{"compound": "Ca₂Au₅Al₂", "space_group": "#123", "system": "(100) plane strained biaxially by +1%, remaining dimensions unchanged", "method": "MS2", "remark": "doubtful", "N(E) within ~0.2 eV of E_F [states/eV per atom]": 0.426}
{"compound": "Au₅Pd", "space_group": "#123", "method": "HISS", "N(E) within ~0.2 eV of E_F [states/eV per atom]": 0.210}
{"compound": "CuAl₆", "space_group": "#139", "system": "(001) plane strained biaxially by -2.25%, remaining dimensions unchanged", "method": "OFR2", "N(E) within ~0.2 eV of E_F [states/eV per atom]": 0.352}
{"compound": "TiVAl", "space_group": "#107", "method": "PBEsol", "N(E) within ~0.2 eV of E_F [states/eV per atom]": 1.220, "mean Fermi velocity ⟨v_F⟩ [10⁵ m/s]": 2.051, "spin polarisation near the Fermi level [%]": 13.13, "maximum local spin moment [Bohr magnetons]": 0.423}
{"compound": "Ta2W3", "space_group": "R-3m", "system": "-4.5% uniaxial strain along [0001], other dimensions held", "method": "PBEsol", "N(E) within ~0.2 eV of E_F [states/eV per atom]": 0.480, "strain energy E_s [meV atom⁻¹]": 53.16, "tension-positive uniaxial stress [GPa]": -23.78}
{"compound": "Ta3Cr2", "space_group": "I4/mmm", "system": "+3.6% biaxial strain in the (001) plane", "method": "PBEsol", "N(E) within ~0.2 eV of E_F [states/eV per atom]": 1.071, "strain energy E_s [meV atom⁻¹]": 41.31, "⟨σ_∥⟩ (tension positive) [GPa]": 11.81}
{"compound": "karelianite (vanadium sesquioxide)", "method": "PBEsol", "N(E) within ~0.2 eV of E_F [states/eV per atom]": 0.304, "spin polarisation near the Fermi level [%]": 22.95, "maximum local spin moment [Bohr magnetons]": 1.018, "expt.": "ordered moment = 1.2 μB (for V)"}
{"compound": "Mn₃PbGe₂", "space_group": "#191", "method": "LDA", "N(E) within ~0.2 eV of E_F [states/eV per atom]": 0.574, "spin polarisation near the Fermi level [%]": -3.77, "G_H [GPa]": 88.98, "VRH-averaged elastic modulus E [GPa]": 222.8, "elastic tensor component C11 [GPa]": 274.6, "elastic tensor component C12 [GPa]": 95.51}
{"compound": "VS", "space_group": "F-43m", "method": "HSE06", "N(E) within ~0.2 eV of E_F [states/eV per atom]": 0.305, "spin polarisation near the Fermi level [%]": -30.34, "maximum local spin moment [Bohr magnetons]": 2.191}
{"compound": "CeBiO2Te", "space_group": "P21/m", "method": "PBEsol", "N(E) within ~0.2 eV of E_F [states/eV per atom]": 1.529, "spin polarisation near the Fermi level [%]": 82.35, "maximum local spin moment [Bohr magnetons]": 0.723}
{"compound": "V₄TiC₅", "space_group": "#166", "method": "r2SCAN+D3(BJ)", "N(E) within ~0.2 eV of E_F [states/eV per atom]": 0.392}
{"compound": "Gd2Ag2In", "space_group": "P4/mbm", "system": "on the lattice of Gd2Ni2In", "method": "PBEsol", "N(E) within ~0.2 eV of E_F [states/eV per atom]": 0.675, "spin polarisation near the Fermi level [%]": -10.52, "maximum local spin moment [Bohr magnetons]": 6.996}